vdW-DF-cx run on LuYLa2O6 (No. 6), +1.6% biaxial strain in the (100) plane finished: calculated band gap = 3.89 eV
HSE06@PBE run on NaAu3S2 (Fd-3m) finished: calculated min. direct gap = 0.892 eV